Calculated properties

## La3Ag2Al4 (C2/m)
r2SCAN results
ρλ along the worst axis: 32.9 ×10⁻¹⁶ Ω m²

## Ca3Mg9Pd2 (Immm)
r2SCAN results
ρλ along the worst axis: 15.4 ×10⁻¹⁶ Ω m²